Computed values

atomic S on the Si-terminated NbSi2(10-12) surface, 1.0 S atoms/nm², most stable site by RPBE on rescaled rev-vdW-DF2 geometries (remark: the same calculation in rev-vdW-DF2 missed its lab check on pure metals) -> E_ads(S) vs. H₂S(g) − H₂(g) (exothermic if < 0) -1.66 eV
GaAs (111)A (clean, 2x2 reconstruction), reaction GaCl(g) → GaCl* (adsorption of a growth species), surface supercell of 1.66 nm² by HSE06-D3(BJ)//r²SCAN+rVV10 (remark: not checked against measurements) -> energy of adsorption (negative when energetically favourable) -0.02 eV
one O₂ molecule on isolated monolayer h-BN perforated by a ten-atom, two-ring pore with 8 edge atoms each passivated by one H, relaxed defect with distinct sides, one designated upper by rev-vdW-DF2 on r²SCAN+rVV10 geometries (remark: r2SCAN+rVV10 missed its lab check on the few such cases measured; the molecule can also react with the sheet) -> adsorption energy in the physisorption well on the upper side, negative if bound -0.107 eV
B/W(100), 1.2 B/nm², most stable site by r²SCAN+rVV10 on rescaled rev-vdW-DF2 geometries (remark: the same calculation in rev-vdW-DF2 missed its lab check on pure metals) -> adsorption energy for BH₃(g) + * → B* + 3/2 H₂(g) (negative if exothermic) -2.45 eV
F/Rh(110), 1.6 F/nm², most stable site by BEEF-vdW on rescaled rev-vdW-DF2 geometries (remark: the same calculation in rev-vdW-DF2 missed its lab check on pure metals) -> binding energy of F with respect to gaseous HF less half a H₂ molecule, negative if exothermic -0.20 eV
atomic N on the Si-terminated C49-TiSi2(021) surface, axes a < c < b, 1.2 N atoms/nm², most stable site by RPBE on rescaled rev-vdW-DF2 geometries (remark: the same calculation in rev-vdW-DF2 missed its lab check on pure metals; the real surface would probably be partly covered by its own adatoms) -> adsorption energy for NH₃(g) + * → N* + 3/2 H₂(g) (negative if exothermic) -0.01 eV
B/NiAl(100) (Al-terminated surface), 1.5 B/nm², most stable site by rev-vdW-DF2 (remark: this method missed its lab check on pure metals; the clean slab may be magnetic) -> adsorption energy for BH₃(g) + * → B* + 3/2 H₂(g) (negative if exothermic) -1.10 eV
atomic N adsorbed on ferromagnetic Ni(111), 2.1 N/nm², most stable site by RPBE on rescaled rev-vdW-DF2 geometries (remark: the same calculation in rev-vdW-DF2 missed its lab check on pure metals) -> adsorption energy for NH₃(g) + * → N* + 3/2 H₂(g) (negative if exothermic) 0.95 eV